Calculated properties

W3NbS8, nanosheet; r²SCAN; density of states within about 0.2 eV of the Fermi level: 0.281 states/eV per atom
PdNiSi2 [P21]; AM05; density of states within about 0.2 eV of the Fermi level: 0.295 states/eV per atom